Simulation summary

[r²SCAN molecular dynamics] HfO2, recoiling O atom, monoclinic baddeleyite structure, axes a < b < c, β = 99°, bonded to 4 Hf, 192-atom cell at 0 K, kicked about 3° off the line of one of its bonds, away from that neighbour, 43° from pointing at a bonded neighbour, 129° from the c axis, on a line that passes 0.9 Å from the O atom 3.7 Å ahead, one trajectory after a recoil of 35.7 eV: recoil atom displacement after 27.46 fs = 4.52 angstrom, recoil atom displacement after 42.23 fs = 5.15 angstrom, recoil atom displacement after 62.63 fs = 4.77 angstrom, recoil atom displacement after 93.58 fs = 4.99 angstrom, recoil atom displacement after 140.97 fs = 4.58 angstrom, recoil atom displacement after 208.14 fs = 5.32 angstrom
[r²SCAN molecular dynamics] BN, primary knock-on boron atom, hexagonal BN structure, bonded to 3 N, 192-atom cell at 0 K, at r2SCAN+rVV10's lattice, kicked about 3° off [11-20], 33° from pointing at a bonded neighbour, on a line that passes 0.1 Å from the B atom 2.5 Å ahead, one trajectory after a recoil of 81 eV: recoil atom displacement after 257.54 fs = 0.56 angstrom
[r²SCAN molecular dynamics] tungsten selenide WSe2, primary knock-on selenium atom, 2H polytype, bonded to 3 W, 150-atom cell at 0 K, at r2SCAN+rVV10's lattice, kicked about 3° off the line of one of its bonds, towards that neighbour, 3° from pointing at a bonded neighbour, 46° from the c axis, on a line that passes 0.1 Å from the W atom 2.5 Å ahead, one trajectory after a recoil of 35.7 eV: recoil atom displacement after 63.45 fs = 0.74 angstrom, recoil atom displacement after 93.94 fs = 1.69 angstrom, recoil atom displacement after 137.82 fs = 2.43 angstrom, recoil atom displacement after 208.29 fs = 2.02 angstrom, recoil atom displacement after 310.75 fs = 0.33 angstrom, recoil atom displacement after 465.52 fs = 0.64 angstrom
[r²SCAN molecular dynamics] molybdenum sulfide MoS2, primary knock-on molybdenum atom, 2H polytype, bonded to 6 S, 150-atom cell at 0 K, at r2SCAN+rVV10's lattice, kicked along [1 -0.71 -0.29 -0.73], 24° from pointing at a bonded neighbour, on a line that passes 1.0 Å from the S atom 2.2 Å ahead, one trajectory after a recoil of 20.6 eV: recoil atom displacement after 764.65 fs = 3.23 angstrom